r2SCAN+rVV10 gives CsLaMnSe₃ (space group #63) a magnetization M of 0.0 μB per atom.